In0.25Al0.75N/In0.125Ga0.875N heterojunction, coherently strained to (0001)-oriented ZnO | HSE06 + SOC (remark: the electron barrier from the first layer into the second missed its lab check) | CBO (In0.125Ga0.875N relative to In0.25Al0.75N): -0.395 eV
AlP0.375Sb0.625/GaP0.3125Sb0.6875 heterojunction, coherently strained to (110)-oriented InP | HSE06 + SOC | CBO (GaP0.3125Sb0.6875 relative to AlP0.375Sb0.625): 0.020 eV
In0.4375Al0.5625P/GaAs heterojunction, coherently strained to (110)-oriented GaAs | HSE06 + SOC | CBO (GaAs relative to In0.4375Al0.5625P): -0.160 eV
InP0.6875Sb0.3125/In0.9375Ga0.0625As on GaSb(001) | HSE06 + SOC | CBO (In0.9375Ga0.0625As relative to InP0.6875Sb0.3125): -0.426 eV | calculated band gap Eg of InP0.6875Sb0.3125: 0.573 eV
MgS/In0.5Al0.5P heterojunction, coherently strained to (110)-oriented Ge | HSE06 + SOC (remark: this method failed a lab check: barrier for electrons) | CBO (In0.5Al0.5P relative to MgS): -0.283 eV
In0.1875Al0.625Ga0.1875N/GaN heterojunction, coherently strained to (0001)-oriented GaN | HSE06 + SOC (remark: the electron barrier from the first layer into the second missed its lab check) | CBO (GaN relative to In0.1875Al0.625Ga0.1875N): -0.095 eV
Ge/In0.4375Al0.5625As0.1875P0.8125 on Ge(110) | HSE06 + SOC (remark: this method failed a lab check: barrier for electrons) | CBO (In0.4375Al0.5625As0.1875P0.8125 relative to Ge): 0.158 eV
In0.5Al0.4375Ga0.0625P/ZnSe on Ge(110) | HSE06 + SOC (remark: this method failed a lab check: barrier for electrons) | CBO (ZnSe relative to In0.5Al0.4375Ga0.0625P): -0.151 eV
AlAs/GaP0.6875Sb0.3125 heterojunction, coherently strained to (001)-oriented GaAs | HSE06 + SOC (remark: the electron barrier from the first layer into the second and hole barrier from the first layer into the second missed their lab checks) | CBO (GaP0.6875Sb0.3125 relative to AlAs): 0.279 eV
In0.4375Al0.5Ga0.0625P/GaAs heterojunction, coherently strained to (001)-oriented GaAs | HSE06 + SOC | CBO (GaAs relative to In0.4375Al0.5Ga0.0625P): -0.173 eV
Ge/GaP0.5625Sb0.4375 heterojunction, coherently strained to (110)-oriented Ge | HSE06 + SOC (remark: this method failed a lab check: barrier for electrons) | CBO (GaP0.5625Sb0.4375 relative to Ge): 0.285 eV
InAs0.6875Sb0.3125/In0.6875Al0.3125P0.4375Sb0.5625 heterojunction, coherently strained to (001)-oriented GaSb | HSE06 + SOC | CBO (In0.6875Al0.3125P0.4375Sb0.5625 relative to InAs0.6875Sb0.3125): 0.699 eV | VBO (InAs0.6875Sb0.3125 relative to In0.6875Al0.3125P0.4375Sb0.5625): 0.111 eV | calculated band gap Eg of InAs0.6875Sb0.3125: 0.097 eV